formula & case & method & remark & result \\
\hline
aqueous oxidation of the Si-Si bond of Si(SiH3)(CH3)(OH)-SiH3 (a cluster model of silicon with carbon) by peracetic acid & 3 extra explicit H2O, [etchant] = 1 M, multistep oxidation, not the lowest path found & ωB97M-V/C-PCM//B3LYP-D4 & this method missed its lab check & Gibbs energy of activation at 25 °C taken as the largest increase from the reactants or any preceding minimum 106.5 kJ/mol \\
cleavage of the Si–O bond in Si(OSiH$_3$)$_2$(CH$_3$)-OSiH$_3$, a molecular model of low-k organosilicate glass, by the OH⁻ ion in water & extra explicit waters: 3, etchant: 1 M, mechanism: associative & DLPNO-CCSD(T)/CBS//B3LYP-D4 plus ωB97M-V/SMD solvation & this method missed its lab check & Gibbs energy of activation at 25 °C taken as the largest increase from the reactants or any preceding minimum 64.3 kJ/mol; per-bond log10 TST rate (rate in s⁻¹) for 1 M etchant at T = 25 °C 1.5 \\
the aqueous oxidation of the Si-Si bond of SiH3-SiH3 (a cluster model of silicon) by H2O2 with H3O⁺ & 3 further explicit waters, etchant at 1 mol/L, its parts already together, one-step oxidation & PBE0-D3(BJ)/SMD//B3LYP-D4 & this method missed its lab check & Gibbs energy of activation at 25 °C taken as the largest increase from the reactants or any preceding minimum 116.4 kJ/mol; base-10 logarithm of the per-bond Eyring rate in s⁻¹ at 25 °C and a pre-associated etchant concentration of 1 mol L⁻¹ -7.6 \\
B–O hydrolysis by H2O(l) in borosilicate glass modeled as the BF$_2$–OSi(OH)$_3$ cluster & extra explicit H2O: 3, medium: pure water, mechanism: associative & r2SCAN-D4/SMD//B3LYP-D4 & this method missed its lab check & Gibbs energy of activation at 25 °C taken as the largest increase from the reactants or any preceding minimum 45.6 kJ/mol; log10(k$_{Eyring}$/s⁻¹) per bond at 25 °C in pure water 4.8 \\
breaking of the Si-N bond by HF$_2$⁻(aq) in SiN_x modeled as the cluster Si(NHSiH$_3$)$_3$-NH$_2$ & extra explicit waters: 3, etchant: 1 M, mechanism: associative & LC-ωPBE-D3(BJ)/SMD//B3LYP-D4 & this method missed its lab check; ωB97M-V's Si-N barriers are far below those from measured etch rates & Gibbs energy of activation at 25 °C taken as the largest increase from the reactants or any preceding minimum 40.5 kJ/mol; per-bond log10 TST rate (rate in s⁻¹) for 1 M etchant at T = 25 °C 5.7 \\
the aqueous cleavage of the Al-N bond of Al(OH)2(H2O)-NHAl(OH)2(H2O) (a cluster model of AlN) by OH⁻ & 3 further explicit waters, etchant at 1 mol/L, hydrolysis & PBE0-D3(BJ)/SMD//B3LYP-D4 & this method missed its lab check; the metal has fewer neighbors than in many solids, so may react far more easily than its film; the metal may hold too few waters; ωB97M-V's barriers on metals are below measured ones; forms with a further bridge, which can be much lower, were left out & Gibbs energy of activation at 25 °C taken as the largest increase from the reactants or any preceding minimum 52.2 kJ/mol; per-bond log10 TST rate (rate in s⁻¹) for 1 M etchant at T = 25 °C 3.6 \\
cleavage of the Si–O bond in the Hf silicate model cluster Si(OH)$_3$-OHf(OH)$_3$ by aqueous OH⁻ & 3 additional explicit water molecules, 1 M etchant, associative pathway, not the lowest path found & PBE0-D3(BJ)/SMD//B3LYP-D4 & this method missed its lab check; the metal has fewer neighbors than in many solids, so may react far more easily than its film; the metal may hold too few waters; forms with a further bridge, which can be much lower, were left out & Gibbs energy of activation at 25 °C taken as the largest increase from the reactants or any preceding minimum 80.5 kJ/mol \\
Si-O bond breaking by H2O in the water-solvated Si(OSiH$_3$)F$_2$-OSiH$_3$ cluster model of SiO$_2$ & associative mechanism in pure water, 3 extra explicit H2O, alternative to the lowest-energy path found & PBE0-D3(BJ)/SMD//B3LYP-D4 & this method missed its lab check & Gibbs energy of activation at 25 °C taken as the largest increase from the reactants or any preceding minimum 45.7 kJ/mol \\